Computed values

PBEsol+D3(BJ) gives Ag₄Cu₄Bi₃Sb [P4̄3m] (remark: doubtful: it includes the strain energy of another functional's geometry) an AgCuSb–AgCuBi mixing energy (F4̄3m endmembers as reference) of 0.454 meV/atom.